{"formula": "unpassivated InAs(110) surface", "case": "etch step *InBr2 + Br2(g) → *InBr2-Br + Br (on 1 As), where Br is shared with In (Br2 splitting its Br-Br bond; once the site has reacted with 2 Br2), 1.57 nm² supercell", "xc": "HSE06-D3(BJ)//r2SCAN+rVV10", "remark": "not checked against measurements", "reaction energy relative to the separated reactants [eV]": -2.98}
{"formula": "short-circuited W(110)/Hf0.5Zr0.5O2(001)/W(110) capacitor with a polar Pca2_1 film", "case": "film of 8 cation layers, cation-ordered alloy, lattice-matched bcc W, sharp interfaces and one domain, cubic fluorite as the P = 0 reference, first metal plane of the top electrode made of Ta, P down, away from the top interface", "xc": "TASK on r2SCAN+rVV10 geometries", "remark": "not checked against measurements", "change in the top-interface n-type Schottky barrier height relative to the unmodified interface [eV]": -0.24}
{"formula": "adsorbate-free Si(001)-(2x1)", "case": "band of the Ge-B stretch of BH2 bonded to two Ge (the higher in wavenumber of 2 such; one mode per cell) at the reacting site after the step BH3(g) → BH2* + H* (at the two atoms of one dimer (bare Ge and bare Ge)), 2.4 nm² surface cell", "xc": "rev-vdW-DF2", "remark": "the product may have lower forms", "harmonic frequency [1/cm]": 573}
{"formula": "Ge(111) covered by 1 ML H (one per top Ge atom)", "case": "etch step I(g) → I (on its neighbour Ge), with the surface's Ge-Ge (the named bond) parted, which frees GeI3 (the first reaction of I• near the Ge-Ge back bond of (*Ge)GeI3), 1.25 nm² supercell", "xc": "r2SCAN+rVV10", "r(Ge-I) at the TS, bond formed [angstrom]": 3.39, "lower bound on the imaginary frequency of the transition state [1/cm]": 39}
{"formula": "bilayer of BiTeI (Te-Bi-I from the bottom) on BiTeI (I-Bi-Te from the bottom) sliding from AcB CbA to AcB AcB stacking", "case": "stacking sequence read from the bottom up, capital letters denote anions", "xc": "rev-vdW-DF2", "remark": "not checked against measurements", "lattice constant (fixed at the monolayer value) [angstrom]": 4.354}
{"formula": "amorphous MgSiO3", "case": "reaction Si-O + HBr → Si-Br + H-O of one molecule with one Si-O bond, lowest found in a search over such bonds", "xc": "r2SCAN+rVV10", "remark": "barely checked against measurements; a learned potential made the glass; probably about 0.2 eV too low, to judge by coupled cluster on molecules; the search is unsure in glasses with a metal; the molecule may have easier ways to react; a higher saddle may lie on the way", "energy of the activated complex relative to the free gas and the bare glass [eV]": 1.06}
{"formula": "hexagonal TaSi2", "sg": "P6222", "case": "indium impurity atoms dissolved, chemical potentials bounded by the elemental phases or spontaneous vacancy formation, competing compounds not considered", "xc": "PBEsol on r2SCAN geometries", "remark": "the same calculation in r2SCAN missed its lab check", "Q (V_Si mechanism, equilibrium, Ta-rich, from the most stable site) [eV]": 2.18, "Si-rich equilibrium activation enthalpy of diffusion via V_Si, with its most stable site as the zero of energy [eV]": 3.05}
{"formula": "a bilayer of GaSe-type GaInSe2 (Se-Ga-In-Se from the bottom) on GaSe-type GaInSe2 (Se-In-Ga-Se from the bottom) in AbbA CbbC stacking", "case": "sites lettered from the bottom, anions in capitals", "xc": "DFT (LDA)", "remark": "not checked against measurements", "total energy relative to AbbA BaaB stacking [meV per unit cell]": -8.98, "vertical separation between the closest atomic planes of neighboring layers [angstrom]": 2.907, "frequency of the shearing vibration between rigid layers [1/cm]": 17.1, "layer-breathing mode (LBM) frequency for rigid layers [1/cm]": 23.7}
{"formula": "non-crystalline In–Ga–Zn oxide with [In]:[Ga]:[Zn] = 2:3:1", "case": "H atom (neighbours In at 1.83 Å (which has 5 O), In at 2.10 Å (5 O); nearest O at 2.49 and 2.59 Å) at an O vacancy holding two H (charge 0; as two H on metals; the missing O was bonded to 1 In and 2 Ga; nearest metals Ga at 1.8 Å, In at 2.2 Å, Ga at 2.4 Å, Ga at 3.4 Å and Ga at 3.8 Å)", "xc": "DFT (r2SCAN)", "remark": "such values missed their lab check, which had only other elements; a learned potential made the glass", "NQCC C_Q for ²H [MHz]": 0.037, "electric field gradient asymmetry parameter": 0.66}
{"formula": "amorphous HfO2 on amorphous In2O3", "case": "O vacancy with added N (charge -1; at the interface; nearest its centre are N at 0.0 Å, Hf at 2.1 Å and Hf at 2.1 Å) in a stack", "xc": "PBEsol on HSE06 geometries", "remark": "atoms' shifts narrowly missed their lab check; one small model of the interface", "defect-induced initial-state Hf 4f binding-energy shift for one atom 2.1 Å from the defect center (lower-valued of 2 site types at that distance) [eV]": -0.48, "defect-induced Hf 4f XPS binding energy shift in the initial-state approximation for the one atom of the higher-valued of 2 types located 2.1 Å from the center of the defect [eV]": -0.42, "defect-induced initial-state In 3d core-level shift for one atom 2.2 Å from the defect center [eV]": -0.31, "defect-induced initial-state Hf 4f core-level shift for one atom 2.2 Å from the defect center [eV]": -0.35, "defect-induced initial-state O 1s core-level shift for one atom 2.6 Å from the defect center [eV]": -0.25, "defect-induced initial-state O 1s core-level shift for one atom 2.7 Å from the defect center [eV]": -0.38}
{"formula": "N solute at the Σ9(114)[1-10] STGB in bcc W", "case": "0.85 nm² per solute atom", "xc": "DFT (r2SCAN)", "remark": "this method missed its lab check", "energy change on moving the solute from an interstitial site in bulk W to the most stable segregation site [eV]": -2.61}
{"formula": "4H-SiC", "sg": "P63mc", "case": "(V_C + Sc_Si) complex, lowest-energy structure taken separately for each charge", "xc": "hybrid DFT (HSE06)", "remark": "the spin is unsure; not checked against measurements", "formation energy change ΔE_form at the VBM for defect charge -1 and a -1.5% hydrostatic change in cell volume [meV]": 98, "formation energy change ΔE_form at the VBM for defect charge -1 and a +1.5% hydrostatic change in cell volume [meV]": -107, "change in defect formation energy at -2% biaxial strain in the (001) plane for charge state -1, with the Fermi level at the VBM [meV]": -124, "change in defect formation energy at +2% biaxial strain in the (001) plane for charge state -1, with the Fermi level at the VBM [meV]": -177, "change in defect formation energy at -1% strain under uniaxial stress along [100] for charge state -1, most favorable orientation, Fermi level at the VBM [meV]": -167, "change in defect formation energy at +1% strain under uniaxial stress along [100] for charge state -1, most favorable orientation, Fermi level at the VBM [meV]": -91}
{"formula": "cubic LiF", "sg": "Fm-3m", "case": "cleavage along the (100) plane, cleaved between atomic layers 1.99 Å apart, each surface terminated by both Li and F", "xc": "PBEsol on rescaled r2SCAN geometries", "remark": "not checked against measurements; may be a few % off, from the grid", "maximum traction under rigid separation (estimated at the r2SCAN peak-traction opening) [GPa]": 7.30}
{"formula": "splitting of the Si–O linkage of Si(NH2)2(OH)-OSiH3 (a molecular model of silicon oxynitride) by H3PO4 acting with the H3O⁺ cation in aqueous media", "case": "3 additional explicit water molecules, 1 M preassociated etchant, associative pathway", "xc": "LC-ωPBE-D3(BJ)/SMD//B3LYP-D4", "remark": "this method missed its lab check; in ωB97M-V/SMD it lies below a neighboring minimum, so is no barrier from that side", "fourth transition-state free energy with respect to infinitely separated reactants (hydrogen transfer, 25 °C) [kJ mol⁻¹]": -37.4, "ΔG_TS6 relative to the separated reactants, H-transfer step, 25 °C [kJ mol⁻¹]": -88.5, "ΔG_TS7 relative to the separated reactants, H-transfer step, 25 °C [kJ mol⁻¹]": -73.3}
{"formula": "Mg on the Si site at the (113) twin boundary in C54 TiSi2", "case": "energetically most stable site, solute density 1 per 0.72 nm², a ≤ b ≤ c axis order", "xc": "DFT (r2SCAN)", "shortest Mg-Si distance from the solute [angstrom]": 2.77, "shortest Mg-Ti distance from the solute [angstrom]": 2.87, "Bader charge of the Mg solute [e]": 1.56, "Voronoi volume of the Mg solute [Å3]": 16.6}
{"formula": "monoclinic ZnGaInO4", "sg": "P2/m", "case": "(Zn_Ga + Mg_Zn) complex, cation-ordered cell, M = 1 μB at charge 0, M = 0 μB at charge -1", "xc": "DFT (r2SCAN)", "remark": "such barriers missed their lab check, and real ones can be far lower", "classical electron trapping barrier from configuration-coordinate potential energy curves, defect charge 0 before capture [eV]": 0.65}
{"formula": "an adatom of Sn on free-standing monolayer 1T-PtSe2", "xc": "rev-vdW-DF2", "remark": "depends on the cell's size; not checked against measurements", "ΔH_f for q = 0 with α-Sn as the reservoir [eV]": 1.03}
{"formula": "wurtzite AlN", "sg": "P63mc", "case": "Pd on Al's site, charge -3", "xc": "hybrid DFT (HSE06)", "remark": "from a small supercell, whose images affect the defect strongly", "palladium–nitrogen distance for the 2 closest nitrogen neighbors [angstrom]": 2.19, "distance from Pd to each of its 3rd to 4th closest N neighbors [angstrom]": 2.37}
{"formula": "1L CuInP2Se6 (CuInP2S6 prototype)", "case": "at -2% biaxial strain, in a form with the mobile ion in the middle plane, moved towards the other metal, on the polar form's lattice", "xc": "DFT (r2SCAN)", "remark": "not checked against measurements", "E − E_polar [meV per 10-atom cell]": 86.76}
{"formula": "Ga-Zn-O in the amorphous phase (Ga:Zn at. ratio 5:1)", "case": "O atom (bonded to 3 Ga; 3.84 Å from the defect) at an O vacancy (charge +2; the missing O was bonded to 3 Ga; nearest metals Ga at 2.0 Å, Ga at 2.1 Å, Ga at 2.7 Å, Ga at 2.9 Å and Ga at 3.3 Å)", "xc": "LAK on r2SCAN geometries", "remark": "such values missed their lab check; a learned potential made the glass; includes a lasting rearrangement of the glass", "¹⁷O NMR quadrupolar coupling parameter C_Q [MHz]": 4.81}
{"formula": "amorphous In-Zn oxide (In:Zn = 1:3)", "case": "O atom (bonded to 1 In and 3 Zn; 3.15 Å from the defect) at an O vacancy (charge +2; the missing O was bonded to 1 In and 3 Zn; nearest metals Zn at 2.2 Å, Zn at 2.4 Å, Zn at 2.4 Å, In at 2.6 Å and Zn at 3.1 Å)", "xc": "HSE06 on r2SCAN geometries", "remark": "such values missed their lab check; a learned potential made the glass", "¹⁷O NMR quadrupolar coupling parameter C_Q [MHz]": 2.86}
{"formula": "gas-phase dissociative ionization e⁻ + RhCp(CO)(thf) → Rh(CO)(thf) + Cp⁺ + 2 e⁻", "case": "thf: tetrahydrofuran", "xc": "B2GP-PLYP-D3(BJ)//ωB97X-D3(BJ)", "remark": "not checked against measurements", "thermodynamic threshold energy at 0 K [eV]": 11.26}
{"formula": "bare (110) facet of GaAs", "case": "band of the Ga-O stretch of O bonded to Ga and Mo (mixed with the skeletal bend at Mo bonded to As, Cl and two O; skeletal bend at Ga bonded to three As and O; one mode per cell) at the reacting site after the step MoO2Cl2 → MoO2Cl* + Cl*, 1.4 nm² surface cell", "xc": "DFT-PBEsol", "remark": "not checked against measurements; the product may have lower forms", "IR intensity per cell with the field normal to the surface [km/mol]": 0.2}
{"formula": "amorphous In-Ga-Zn oxide (In:Ga:Zn = 4:2:3)", "case": "O atom (neighbours In at 2.11 Å (which has 5 O), In at 2.11 Å (5 O), In at 2.12 Å (5 O); 2.59 Å from the defect) at an O vacancy (charge +2; the missing O was bonded to 4 In; nearest metals In at 2.3 Å, In at 2.5 Å, In at 2.6 Å, Zn at 3.2 Å and In at 3.4 Å), 1 eV broadening, energy scale calibrated to ZnO's measured peak", "xc": "r2SCAN with a full core hole", "remark": "such values missed their lab check; a learned potential made the glass", "onset energy of the oxygen K-edge NEXAFS spectrum at the 0.25 Mb level [eV]": 531.22, "normalized first moment of the O K-edge XAS spectrum over 528–548 eV [eV]": 538.15, "photon energy of the 1st of 3 absorption maxima at the oxygen K edge [eV]": 532.5, "energy of the 2nd of 3 maxima in the oxygen K-edge X-ray absorption spectrum [eV]": 537.5, "position of the 3rd of 3 oxygen K-edge X-ray absorption peaks [eV]": 539.6}
{"formula": "the reaction AlH2(Me-amd)* → AlH(Me-amd)* + H* on Al-terminated Ni2Al3(10-11)", "case": "Me-amd: N,N'-dimethylacetamidinate", "xc": "harmonic transition-state theory on RPBE//rev-vdW-DF2", "log10(k_1/s⁻¹), forward step, T = 200 °C": 9.0, "log10(k_1/s⁻¹), forward step, T = 300 °C": 9.8, "log10(k_1/s⁻¹), forward step, T = 400 °C": 10.4, "log10 of the reverse reaction rate per site in s⁻¹ at unit coverages and 300 °C": 7.0, "log10 of the reactive sticking probability at 300 °C": -0.9}
{"formula": "HfO2 (tetragonal, P42/nmc) with [Y] = 12.5% of cation sites, compensating [V_O] = 3.12% of O sites and the dopants filling consecutive cation planes normal to the FE-phase b axis one by one", "case": "variable-cell relaxation to zero stress, Hf28Y4O62 supercell", "xc": "r2SCAN+rVV10", "remark": "not checked against measurements; the tetragonal cell is distorted, and is tetragonal only on average", "one third of the trace of the optical dielectric tensor": 4.62}
{"formula": "2H-MoS2", "case": "(H_i + Se_S) complex, 2H, expt. lattice constants, q = -1, Cs defect symmetry", "xc": "hybrid DFT (HSE06)", "d(H–S) at the defect [angstrom]": 1.418}
{"formula": "α-cristobalite SiO2(101) surface with 4.9 single silanol groups per nm²", "case": "band of the O-H stretch of hydrogen-bonded OH bonded to Si (the higher in wavenumber of 2 such; one mode per cell) at the reacting site before the step Ge-O-H* + HfCl4 → Ge-O-HfCl3* + HCl (earlier: GeCl4 binds at O-H and loses Cl as HCl, then H2O replaces the grafted group's Cl with OH, releasing HCl (three times)), 1.6 nm² surface cell", "xc": "DFT-PBEsol", "remark": "not checked against measurements", "IR intensity per cell with the field normal to the surface [km/mol]": 320}
{"formula": "vacancy on the Si site near the Al2O3-on-4H-SiC(0001) interface", "case": "Si-terminated (0001) 4H-SiC/Al2O3 interface 1, site 3.3 Å from it on the 4H-SiC side, bonded to 4 C", "xc": "hybrid DFT (HSE06)", "remark": "one site in one model; this method missed its lab check", "defect level (-1/-2) above E_V of 4H-SiC [eV]": 2.23, "E_C − ε(-1/-2) of 4H-SiC [eV]": 0.90, "(-1/-2) charge transition level above the VBM of amorphous Al2O3 [eV]": 3.78, "(-1/-2) charge transition level below the CBM of amorphous Al2O3 [eV]": 1.66, "defect level (-2/-3) above E_V of 4H-SiC [eV]": 2.74, "E_C − ε(-2/-3) of 4H-SiC [eV]": 0.40}
{"formula": "Ga-Zn-O in the amorphous phase (Ga:Zn at. ratio 2:1)", "case": "H atom (neighbours Ga at 1.55 Å (which has 3 O); nearest O at 2.68 and 2.72 Å) at interstitial H (charge -1; as H on metal; nearest metals Ga at 1.6 Å, Ga at 3.3 Å, Ga at 3.4 Å, Ga at 3.5 Å and Ga at 3.5 Å)", "xc": "LAK on r2SCAN geometries", "remark": "such values missed their lab check, which had only other elements; a learned potential made the glass; usually not the lowest form at this charge", "NQCC C_Q for ²H [MHz]": 0.079, "electric field gradient asymmetry parameter": 0.02}
{"formula": "cubic Y2O3", "case": "(Zr_Y + Al_Y) complex, defect charge -1, Y site with CN = 6, host d(Y–O) = 2.25–2.33 Å", "xc": "DFT (r2SCAN)", "remark": "such values missed their lab check, which had only other elements", "initial-state ΔBE(Y 3d) vs. defect-free crystal (single atom at r = 4.7 Å from defect center) [eV]": -0.39}
{"formula": "dissociation of MoOCl4* into MoOCl3* and Cl* on the Si-terminated (112) surface of tetragonal MoSi2 precovered with 6.5 Cl atoms/nm²", "case": "supercell area of 1.24 nm²", "xc": "RPBE//rev-vdW-DF2", "remark": "the saddle has no imaginary mode on a rigid slab; the surface itself rearranges; the layer rearranges into a higher form than its reference, and a lower one may exist; may include a further rebuilding of the surface; any barrier to entering the layer is left out", "E_TS relative to the gas-phase reactant [eV]": 2.56}